According to r2SCAN on r2SCAN+rVV10 geometries, a C atom (in C4H4S; bonded to H and 2 C, and to Ru of the surface; one of 2 alike) of reacted thiophene (rearranged) on adsorbate-free Ru(0001) (coverage 0.99 per nm²) (remark: other products may be lower) has a ground-state partial charge on C from Bader analysis of -0.07 e, a net Bader charge of the core-ionized carbon atom, core-hole charge included of -1.20 e, an adsorbate's uptake of Bader electrons in response to core ionisation (overstates the charge transfer) of 0.88 and a spread of the C 1s initial-state shifts across like atoms (highest minus lowest) of 0.34 eV.
According to r2SCAN+rVV10 on rev-vdW-DF2 geometries, an ordered monolayer of the silanetriol C12H28O3Si (O-H* + R-Si(OH)3 → O-Si(OH)2R* + H2O, R = dodecyl) on α-cristobalite SiO2(101) with 4.9 Q³ silanols per nm² (2.45 molecules per nm², 1 per cell) (remark: not checked against measurements; the silanes aren't cross-linked) has a reaction energy per molecule relative to the uncoated surface and gas-phase molecules (negative = favorable) of -1.54 eV.
At the PBEsol Born charges level, the cell's unreacted Si-H bonds (9, held in place) around the step GeH3* → GeH* + H2(g) (at two bonded surface atoms (Ge-GeH3 and Ge-H)) on H-terminated Si(110) (apart from the reaction site) (1.3 nm² cell) (remark: not checked against measurements; the product may have lower forms; rough, from few k-points) shows a total IR intensity of their stretching modes after the reaction step (electric field normal to the surface) of 46 km/mol.
According to rev-vdW-DF2, a single Zn-for-Sc substitution 4.9 Å under the mixed Al–Sc termination of Al3Sc(111) has a height of the zinc atom over the uppermost atoms of the pristine surface of -4.81 angstrom, an off-centre displacement of the zinc atom of 0.11 angstrom, a shortest d(Zn–Al) of 2.80 angstrom, a Bader net atomic charge Q(Zn) of -0.34 e and a largest host-lattice atomic displacement u_max of 0.06 angstrom.
At the ωB97M-V//ωB97X-D3(BJ) level, gaseous SnMe3(tBu) (name: (tert-butyl)trimethyltin) shows a C 2p character of the orbital vacated on vertical ionization of 59 %, a Sn 5p character of the orbital vacated on vertical ionization of 18 %, a H 1s character of the orbital vacated on vertical ionization of 18 % and an rms radius of the orbital vacated by ionization without geometry relaxation of 2.1 angstrom.
According to DFT (r2SCAN), a Zn atom (bonded to 5 O; to 4 O without the defect; 3.55 Å from the defect) at an O vacancy holding one H (charge -1; as H on metal; the missing O was bonded to 1 In, 1 Ga and 2 Zn; nearest metals Zn at 2.0 Å, Ga at 2.0 Å, In at 2.1 Å, Zn at 2.3 Å and Zn at 3.4 Å) in amorphous In-Ga-Zn oxide (In:Ga:Zn = 1:1:2) (remark: not checked against measurements; a learned potential made the glass; it may ionize in a larger cell; metals trap two of the electrons, and in HSE06 such forms are almost never as stable as charge +1; without the cell's charged background, about 0.2 eV higher per unit of positive charge; with the core hole its sign may differ) has an initial-state Zn 1s core-level binding energy shift relative to the Zn average in the defect-free film of -0.23 eV and an initial-state ΔBE(Zn 1s) vs. the same atom without the defect of -0.47 eV.
At the optB88-vdW//rev-vdW-DF2 level, the reaction 4 Zn(C2H5)2(g) + MoBr4(g) → Mo(s) + 4 Zn(C2H5)Br(g) + 4 C2H4(g) + 2 H2(g) (remark: this method missed its lab check, putting depositions too far uphill) shows an electronic contribution to the reaction energy of -0.17 eV, a free energy change of the reaction at 200 °C, 1 bar of each gas of -3.88 eV, a free energy change of the reaction at 300 °C, 1 bar of each gas of -4.54 eV and a free energy change of the reaction at 400 °C, 1 bar of each gas of -5.19 eV.
According to RPBE + a wind-force scattering model, a single Al self-diffusion hop by the vacancy mechanism in cubic AlSc (Pm-3m) (3.37 Å jump with fractional vector 1, 0, 0) (remark: the same calculation in r2SCAN missed its lab check; the scattering model may not suit this case; may depend on the cell's size; the crystal distorts easily, so it may depend on the cell; its sign is often wrong in transition metals) has an electromigration wind-force coefficient K, Z*_wind × ρ, with j parallel to the jump vector (negative = force in the direction of electron flow) of 109 uOhm cm.
At the transition-state theory on PBEsol with r2SCAN+rVV10's prefactor level, a single Pd adatom at a close-packed step of W(110) (remark: the same calculation in r2SCAN+rVV10 missed its lab check on barriers) shows a single-path rate of adatom descent at the step via the hopping mechanism at 25 °C of 0.073 s⁻¹, a single-path rate of adatom descent at the step via the hopping mechanism at 100 °C of 33 s⁻¹, a single-path rate of adatom descent at the step via the hopping mechanism at 250 °C of 35000 s⁻¹ and a single-path rate of adatom descent at the step via the hopping mechanism at 400 °C of 1.7e+06 s⁻¹.
At the ωB97M-V/C-PCM//B3LYP-D4 level, HF-induced splitting of Si(OH)3-OSiH3 (SiO2 model cluster) at its Si–O bond under aqueous conditions (3 further explicit waters, etchant at 1 mol/L, associative path) (remark: this method missed its lab check) shows a G(reactant complex) − G(separated reactants) at 25 °C of 19.2 kJ mol⁻¹, a first transition-state Gibbs energy referenced to infinitely separated reactants (silicon–fluorine bond formation and 2 hydrogen transfers, 25 °C) of 67.5 kJ mol⁻¹, a Gibbs free energy of the first intermediate (adduct) relative to the separated reactants at 25 °C of 39.2 kJ mol⁻¹, a second-intermediate free energy referenced to the free reactants (adduct, 25 °C) of 40.1 kJ mol⁻¹ and a ΔGPC relative to isolated reactants (T = 25 °C) of 13.2 kJ mol⁻¹.
According to ωB97M-V//ωB97X-D3(BJ), the gas-phase dissociative electron attachment e⁻ + BCl2(OiPr) → BCl2⁻ + OiPr (remark: not checked against measurements) has an Eth (thermochemical, 0 K) of 4.53 eV.
According to HSE06-D3(BJ) on r2SCAN+rVV10 geometries, a 5-layer stack of WSe2 in AbA CaC BcB CbC BcB stacking (sites lettered from the bottom, anions in capitals) (remark: not checked against measurements) has a potential step (top vacuum minus bottom vacuum) of 90.6 mV and an out-of-plane dipole moment per unit area P_2D (positive upward) of 0.802 pC/m.